First-principles data

* single F-for-O substitution in a low-density model of amorphous InGaZnO4 at 5.53 g/cm³, original O-site coordination: 1 Ga + 3 In at 1.87, 2.11, 2.24 and 2.42 Å, respectively: HSE06 hybrid DFT (remark: a learned potential made the glass; not checked against measurements; one site in one model; includes a lasting rearrangement of the glass) Fermi level, counted upwards from the conduction band minimum, at which the ion takes two electrons and parts into a neutral O vacancy and a distant ion (charge +1) 0.50 eV